DFT results

Compound & System & Functional & Remark & Minimum Mg–Zn interatomic distance in charge state 0 [Å] \\
\hline
ZnTe & Mg interstitial defect & DD-RSH-CAM & the guest may have taken a host atom's site & 2.68 \\